{"formula": "gas-phase reaction Hf(N(CH3)2)4 → HfH(N(CH3)2)3 + CH3NCH2", "xc": "PBE0-D3(BJ)", "remark": "the same calculation in ωB97M-V missed its lab check on main-group barriers; the saddle lies below the separated products", "activation enthalpy at 298 K (one step) [kJ mol⁻¹]": 180.2, "ΔS‡(298 K, 1 bar), single step [J/(mol K)]": -21}
{"formula": "2H-AlN", "case": "Sn_Al defect, q = -1, defect density 1×10²⁰ cm⁻³, without phonon-carrier scattering, orientational average", "xc": "r²SCAN + T-matrix and Boltzmann transport", "remark": "this method missed its lab check on dopants that give free carriers; the defect's scattering is probably a little low", "phonon thermal conductivity k_ph at 300 K for a Casimir length of 20 nm [W/(m K)]": 26.2, "phonon thermal conductivity k_ph at 300 K for a Casimir length of 100 nm [W/(m K)]": 49.1, "phonon thermal conductivity k_ph at 300 K for a Casimir length of 1000 nm [W/(m K)]": 67.9}
{"formula": "Sc-doped polar orthorhombic ZrO₂ (Pca2₁) with Sc on 6.25% of cation sites and charge-compensating vacancies on 1.56% of O sites", "case": "zero stress, single Zr₃₀Sc₂O₆₃ SQS, single domain, axis 1 ∥ long axis, axis 3 ∥ P (fluorite reference)", "xc": "r²SCAN+rVV10", "remark": "not checked against measurements", "stiffness tensor element c11 [GPa]": 363, "stiffness tensor element c22 [GPa]": 380, "stiffness tensor element c33 [GPa]": 379, "stiffness tensor element c23 [GPa]": 127, "stiffness tensor element c13 [GPa]": 111, "stiffness tensor element c12 [GPa]": 145}
{"formula": "single silver adatom on a bare GaAs(110) surface", "case": "no reaction with the surface", "xc": "PBEsol", "remark": "the same calculation in r2SCAN+rVV10 missed its lab check", "energy required to remove the adatom from the surface to vacuum as a free atom [eV]": 1.88}
{"formula": "the gas-phase reaction Zn(C2H5)(dmap) → Zn(C2H5)(CH3) + CH3N(CH3)CH2CHO", "case": "dmap: 1-dimethylamino-2-propoxide", "xc": "RPBE//PBE0-D3(BJ)", "remark": "the same calculation in ωB97M-V missed its lab check on main-group barriers", "activation enthalpy at 298 K (one step) [kJ mol⁻¹]": 179.9}
{"formula": "ZnTe", "sg": "F4̄3m", "case": "(110) APB, after in-plane rigid-body translation from the ideal structure, 3% tensile strain normal to the plane, including work against the constant stress", "xc": "r2SCAN", "normal displacement across the fault (positive for expansion) [Å]": 0.159}
{"formula": "3C-SiC", "sg": "F-43m", "case": "Er on Si's site", "xc": "r²SCAN with HSE06 band edges", "remark": "such peaks were too low in GaN; this method missed its lab check on levels", "peak photon energy emitted if electron capture by the 0 charge state is radiative [eV]": 0.66}
{"formula": "amorphous InGaZnO_x (In/Ga/Zn molar ratio 2/1/2)", "case": "O atom (bonded to 1 In, 1 Ga and 1 Zn; 2.81 Å from the defect) at an O vacancy holding one H (charge -1; as H on metal; the missing O was bonded to 2 In, 1 Ga and 1 Zn; nearest metals Zn at 1.9 Å, In at 2.0 Å, In at 2.5 Å, Ga at 2.6 Å and Zn at 3.2 Å)", "xc": "r2SCAN", "remark": "such values missed their lab check; a learned potential made the glass; metals trap two of the electrons, and in HSE06 such forms are almost never as stable as charge +1", "electric quadrupole coupling constant C_Q of the O-17 nucleus [MHz]": 4.81, "η_Q": 0.30}
{"formula": "gas-phase reaction CH3NHCH2CH2N(CH3)CH3 → CH3NHCHCH2 + HN(CH3)2", "xc": "transition-state theory on PBE0-D3(BJ) with Lindemann falloff", "remark": "the same calculation in ωB97M-V missed its lab check on main-group rates", "common logarithm of the gas-phase rate coefficient in s⁻¹ at 300 °C, N₂ pressure 100 Pa": -10.3}
{"formula": "a regular Ga-O bond near the interface of amorphous HfO2 on amorphous InGa3Zn2O8", "case": "2.2 Å into the amorphous InGa3Zn2O8 from interface 1, total charge 0, reaction: Ga-O + NH3 → Ga-NH2 + H-O", "xc": "RPBE", "remark": "one path at one site in one model; more than one step, with one saddle converged; no saddle lies above both ends; not checked against measurements", "saddle-point energy relative to the neutral site and NH₃ at infinite separation [eV]": 2.53}
{"formula": "beta-Si₃N₄", "sg": "P6₃/m", "case": "Mg_Si defect, charge 0, Cs symmetry, local vibrational mode: the 2nd highest of 6, mostly of atoms other than the defect's Mg", "xc": "r2SCAN", "remark": "a nearby empty level may soften the modes too much; may lie within the host's longitudinal optical band", "vibrational frequency in the harmonic approximation [cm⁻¹]": 1155}
{"formula": "polar orthorhombic (Pca21) Hf0.5Zr0.5O2 with Ti on 6.25% of the cation sites", "case": "clamped to the polar phase's (001) plane at -3% biaxial strain, in its own lowest orientation, one quasi-random Hf15Zr15Ti2O64 cell", "xc": "PBEsol", "remark": "not checked against measurements", "shortest pseudocubic lattice parameter [Å]": 4.864, "median of the three pseudocubic lattice parameters [Å]": 5.077, "longest edge of the pseudocubic cell [Å]": 5.285}